gas-phase insertion reaction of SiCl2 with IrF6 giving Ir(SiCl2F)F5
functional: ωB97X-D3(BJ)
Ir-F distance (reacting bond in the first reactant): 1.83 Å
Ir-F Mayer bond order (reacting bond in the first reactant): 0.96
Hirshfeld charge on the Ir in the first reactant: 0.87 e

gas-phase abstraction from IrF6 by SiCl3 to form IrF5 and SiCl3F
functional: ωB97X-D3(BJ)
Ir-F distance (reacting bond in the first reactant): 1.83 Å
Ir-F Mayer bond order (reacting bond in the first reactant): 0.96
Hirshfeld charge on the Ir in the first reactant: 0.87 e

exit-channel complex of the gas-phase IrF6 + SiH2Cl2 → IrHF5 + SiHCl2F ligand exchange, quartet
functional: ωB97X-D3(BJ)
Ir-F distance (bond that the reaction breaks): 4.75 Å
Ir-F Mayer bond order (bond that the reaction breaks): 0.00
Si-H distance (bond that the reaction breaks): 3.99 Å
Si-H Mayer bond order (bond that the reaction breaks): 0.00
Ir-H distance (bond that the reaction forms): 1.59 Å
Ir-H Mayer bond order (bond that the reaction forms): 0.88

ligand redistribution IrF6(g) + SiCl4(g) → IrClF5(g) + SiCl3F(g)
functional: ωB97X-D3(BJ)
Ir-F distance (reacting bond in the first reactant): 1.83 Å
Ir-F Mayer bond order (reacting bond in the first reactant): 0.96
Hirshfeld charge on the Ir in the first reactant: 0.87 e
Si-Cl distance (reacting bond in the second reactant): 2.02 Å
Si-Cl Mayer bond order (reacting bond in the second reactant): 1.25
Hirshfeld charge on the Si in the second reactant: 0.34 e